Computed values

Ga2Se3 (I41md), biaxially strained by +2.4% in the (001) plane by evGW0@r²SCAN => calculated band gap 3.30 eV; vs observed: unstrained Ga2Se3 (phase not stated): band gap = 2.0 eV
Au (Fm-3m), +3% uniaxial strain along [001] by r²SCAN+SOC (remark: doubtful: the k-mesh, or the interpolation on it, may be too coarse) => energy relative to the unstrained cell 0.616 meV/atom
SrNiRuGe2 (I-4m2) by HSE => calculated band gap 0.00 eV
Hg4Se3Te (R3m), biaxially strained by -1.2% in the (11-20) plane by r²SCAN => energy relative to the unstrained cell 1.853 meV/atom, mean in-plane stress, positive in tension -0.819 GPa
Cd2SnGeP4 (I-4) by r²SCAN => lowest optical phonon at the zone centre (negative if imaginary) 61.94 cm⁻¹
MgTe (R-3m), +1% uniaxial strain along [11-20] by HSE06+D3 => lattice constant c 21.39 Å, density 3.821 g/cm³, mean distance to the nearest neighbour 2.778 Å, shortest distance from Te to its first shell of neighbours 2.778 Å, longest distance from Te to its first shell of neighbours 2.880 Å, mean transverse strain -0.361 %; vs observed: unstrained MgTe (wurtzite, P63mc): density = 3.85 g/cm³
Zr2AgAs4 (P-4m2) by PET-OMat-S (machine-learned potential) (remark: without LO-TO splitting) => top optical phonon 224 cm-1
Al2In2NAsSb2 (Fmm2) by MACE-MPA-0 (machine-learned potential) (remark: doubtful: it relaxed to a cell whose proportions differ from the given one's by over 8%) => bulk modulus 62 GPa
Zr2Fe2Al (Immm), uniaxially strained by +1.5% along [100] by revTPSS => density of states within about 0.2 eV of the Fermi level 0.720 states/eV per atom
RuPtAl2 (P4/mmm) by r²SCAN => volume 13.6 Å³/atom
Mg2NbO3 (C2/m) by optB88-vdW => density of states within about 0.4 eV of the Fermi level 0.340 states/eV per atom
YCoNiB2 (I-4m2) by r²SCAN+rVV10 => resistivity times mean free path, ρλ (along c) 10.63 10⁻¹⁶ Ω m²
SrLaPt2Zn2 (P-3m1) by BLYP => volume 24.7 Å³/atom
Zr4GaC2S (P-6m2) by vdW-DF3-opt1 => calculated band gap 0.00 eV
Sr2Ta2O7 (Cmcm), at 10 gigapascals by GGA-PBEsol (remark: without LO-TO splitting) => top optical phonon 927 cm-1
KLi5H4At2 (C222) by HSE => calculated band gap 4.11 eV
C3Si2 (Imm2) by TASK => calculated band gap 0.00 eV
MgCd2S2Se (Imm2), at 3 gigapascals by MN12-SX => calculated smallest direct gap 2.472 eV
BaAuSn (Imm2) by GGA-PBEsol => lowest optical phonon at the zone centre (negative if imaginary) 43.97 cm⁻¹, electron-phonon coupling constant λ 0.306, electrons' mean free path at 300 K 10.43 nm
AlYSn2 (I4/mmm) by HSE => density of states within about 0.2 eV of the Fermi level 0.350 states/eV per atom, mean Fermi velocity 8.664 10⁵ m/s
PbGe2Br6 (C2/m) by r²SCAN+rVV10 (remark: doubtful) => lowest optical phonon at the zone centre (negative if imaginary) -46.49 cm⁻¹
ZrV3CN3 (Amm2) by rSCAN (remark: doubtful: it includes the strain energy of another functional's geometry) => energy of formation -1.16 eV/atom
SnGe5C2 (R3m), +1.5% biaxial (0001) strain at constant perpendicular cell length by r²SCAN => density of states within about 0.2 eV of the Fermi level 0.061 states/eV per atom, energy relative to the unstrained cell 4.812 meV/atom, mean in-plane stress, positive in tension 2.644 GPa
PoCl (C2/m), +2.25% biaxial (001) strain at constant perpendicular cell length by LDA (remark: doubtful: it relaxed to a cell whose proportions differ from the given one's by over 8%) => energy relative to the unstrained cell 6.769 meV/atom, mean in-plane stress, positive in tension 1.571 GPa
CdSe (R3m) by r²SCAN => density 5.505 g/cm³, mean distance to the nearest neighbour 2.656 Å, lattice constant a 4.340 Å, lattice constant c 53.09 Å, mean distance from the Cd site to its 4 nearest neighbours 2.657 Å; vs observed: CdSe (cadmoselite, wurtzite type, P63mc): density = 5.66 g/cm³ (X-ray density)
Sn2GeSi5 (P3m1) by SCAN => energy of formation 0.18 eV/atom
Mg2HfIn (P4/mmm) by LDA => density of states within about 0.2 eV of the Fermi level 0.438 states/eV per atom, mean Fermi velocity 5.020 10⁵ m/s
BAl2P2Sb (P3m1) by GGA-PBEsol => energy of formation -0.23 eV/atom
TiPt3S8 (P-3m1) by r²SCAN+D3(BJ) => energy of formation -0.78 eV/atom
Nb2Ru2CN (Pm) by HSE => calculated band gap 0.00 eV
Sn2Cd2SeTe3 (R3m), at the lattice parameters of Sn2Ge2SeTe3 by r²SCAN+rVV10 => density of states within about 0.2 eV of the Fermi level 0.194 states/eV per atom
monoclinic Ag2CO3, at 5 gigapascals by HSE => calculated smallest direct gap 2.797 eV